Calculated properties

1. potassium silver europium chloride (K$_{2}$AgEuCl$_{6}$) (space group R-3m, no. 166): r²SCAN+rVV10 plasma energy ħω_p 0.77 eV, Fermi velocity v$_{F}$ (rms) 1.33 ×10⁵ m/s, ρ$_{0λ}$ product 125 ×10⁻¹⁶ Ω m², min. plasma freq. 0.75 eV, plasma frequency along the direction where it is highest 0.78 eV, electrical resistivity times electron mean free path (ρ·λ) for transport along the best axis 124 ×10⁻¹⁶ Ω m²
2. Mn-Ni-Al compound MnNi$_{2}$Al$_{5}$ (space group I4/mmm, no. 139): r2SCAN meta-GGA plasma energy ħω_p 5.04 eV, Fermi velocity v$_{F}$ (rms) 7.49 ×10⁵ m/s, ρ$_{0λ}$ product 15.3 ×10⁻¹⁶ Ω m², min. plasma freq. 4.94 eV, plasma frequency along the direction where it is highest 5.09 eV, electrical resistivity times electron mean free path (ρ·λ) for transport along the best axis 14.2 ×10⁻¹⁶ Ω m²
3. Y-Ni-Cu-Al compound Y$_{2}$Ni$_{3}$CuAl$_{4}$ (space group P-4m2, no. 115): r2SCAN meta-GGA plasma energy ħω_p 4.87 eV, Fermi velocity v$_{F}$ (rms) 4.61 ×10⁵ m/s, ρ$_{0λ}$ product 10.1 ×10⁻¹⁶ Ω m², min. plasma freq. 3.89 eV, plasma frequency along the direction where it is highest 5.30 eV, electrical resistivity times electron mean free path (ρ·λ) for transport along the best axis 8.48 ×10⁻¹⁶ Ω m²
4. CrCo2Ni9 (space group P4/mmm): r2SCAN meta-GGA plasma energy ħω_p 4.26 eV, Fermi velocity v$_{F}$ (rms) 2.61 ×10⁵ m/s, ρ$_{0λ}$ product 8.73 ×10⁻¹⁶ Ω m², min. plasma freq. 3.54 eV, plasma frequency along the direction where it is highest 4.58 eV, electrical resistivity times electron mean free path (ρ·λ) for transport along the best axis 7.57 ×10⁻¹⁶ Ω m²
5. Ba8Au2O (space group C2/m): r²SCAN+rVV10 plasma energy ħω_p 1.32 eV, Fermi velocity v$_{F}$ (rms) 2.16 ×10⁵ m/s, ρ$_{0λ}$ product 65.8 ×10⁻¹⁶ Ω m², min. plasma freq. 1.21 eV, plasma frequency along the direction where it is highest 1.40 eV, electrical resistivity times electron mean free path (ρ·λ) for transport along the best axis 57.0 ×10⁻¹⁶ Ω m²
6. Er-Pd-Ga compound Er$_{4}$PdGa$_{12}$ (space group Im-3m, no. 229): r2SCAN meta-GGA plasma energy ħω_p 3.54 eV, Fermi velocity v$_{F}$ (rms) 6.60 ×10⁵ m/s, ρ$_{0λ}$ product 28.2 ×10⁻¹⁶ Ω m²
7. bismuth thorium telluride (BiThTe) (space group P4/nmm, no. 129): r²SCAN+rVV10 plasma energy ħω_p 4.32 eV, Fermi velocity v$_{F}$ (rms) 7.12 ×10⁵ m/s, ρ$_{0λ}$ product 21.0 ×10⁻¹⁶ Ω m², min. plasma freq. 1.28 eV, plasma frequency along the direction where it is highest 5.22 eV, electrical resistivity times electron mean free path (ρ·λ) for transport along the best axis 15.0 ×10⁻¹⁶ Ω m²
8. PuNi4Cd (space group F-43m): r2SCAN meta-GGA plasma energy ħω_p 2.06 eV, Fermi velocity v$_{F}$ (rms) 1.66 ×10⁵ m/s, ρ$_{0λ}$ product 21.5 ×10⁻¹⁶ Ω m², spin polarization P of the electric current -29 %
9. ruthenium germanide (RuGe) (space group Pnma, no. 62): r2SCAN meta-GGA plasma energy ħω_p 3.29 eV, Fermi velocity v$_{F}$ (rms) 2.87 ×10⁵ m/s, ρ$_{0λ}$ product 14.1 ×10⁻¹⁶ Ω m², min. plasma freq. 3.01 eV, plasma frequency along the direction where it is highest 3.42 eV, electrical resistivity times electron mean free path (ρ·λ) for transport along the best axis 13.0 ×10⁻¹⁶ Ω m²
10. francium thallium copper bromide (Fr$_{2}$TlCuBr$_{6}$) (space group Fm-3m, no. 225): r²SCAN+rVV10 plasma energy ħω_p 1.60 eV, Fermi velocity v$_{F}$ (rms) 3.00 ×10⁵ m/s, ρ$_{0λ}$ product 66.1 ×10⁻¹⁶ Ω m²
11. calcium hafnium niobium arsenide (Ca$_{2}$HfNbAs$_{4}$) (space group P2/m, no. 10): r2SCAN meta-GGA plasma energy ħω_p 3.26 eV, Fermi velocity v$_{F}$ (rms) 4.90 ×10⁵ m/s, ρ$_{0λ}$ product 23.6 ×10⁻¹⁶ Ω m², min. plasma freq. 2.11 eV, plasma frequency along the direction where it is highest 3.89 eV, electrical resistivity times electron mean free path (ρ·λ) for transport along the best axis 17.3 ×10⁻¹⁶ Ω m²
12. SrYMg6 (space group Amm2): r2SCAN meta-GGA plasma energy ħω_p 3.96 eV, Fermi velocity v$_{F}$ (rms) 4.86 ×10⁵ m/s, ρ$_{0λ}$ product 16.2 ×10⁻¹⁶ Ω m², min. plasma freq. 3.88 eV, plasma frequency along the direction where it is highest 4.03 eV, electrical resistivity times electron mean free path (ρ·λ) for transport along the best axis 15.9 ×10⁻¹⁶ Ω m²
13. Ta-Ni-Ir compound TaNiIr (space group Cmcm, no. 63): r2SCAN meta-GGA plasma energy ħω_p 4.16 eV, Fermi velocity v$_{F}$ (rms) 4.28 ×10⁵ m/s, ρ$_{0λ}$ product 13.1 ×10⁻¹⁶ Ω m², min. plasma freq. 2.76 eV, plasma frequency along the direction where it is highest 5.00 eV, electrical resistivity times electron mean free path (ρ·λ) for transport along the best axis 9.15 ×10⁻¹⁶ Ω m²
14. Fe-Co-Ir-Zn compound FeCoIrZn (space group F-43m, no. 216): r2SCAN meta-GGA plasma energy ħω_p 5.13 eV, Fermi velocity v$_{F}$ (rms) 4.47 ×10⁵ m/s, ρ$_{0λ}$ product 11.5 ×10⁻¹⁶ Ω m², spin polarization P of the electric current 58 %
15. La-Pd-Cu compound La$_{3}$Pd$_{3}$Cu (space group C2/m, no. 12): r2SCAN meta-GGA plasma energy ħω_p 3.08 eV, Fermi velocity v$_{F}$ (rms) 3.40 ×10⁵ m/s, ρ$_{0λ}$ product 19.0 ×10⁻¹⁶ Ω m², min. plasma freq. 2.65 eV, plasma frequency along the direction where it is highest 3.32 eV, electrical resistivity times electron mean free path (ρ·λ) for transport along the best axis 16.8 ×10⁻¹⁶ Ω m²
16. Zr5AuBi3 (space group P63/mcm): r2SCAN meta-GGA plasma energy ħω_p 2.68 eV, Fermi velocity v$_{F}$ (rms) 3.99 ×10⁵ m/s, ρ$_{0λ}$ product 29.2 ×10⁻¹⁶ Ω m², min. plasma freq. 2.12 eV, plasma frequency along the direction where it is highest 3.53 eV, electrical resistivity times electron mean free path (ρ·λ) for transport along the best axis 18.0 ×10⁻¹⁶ Ω m²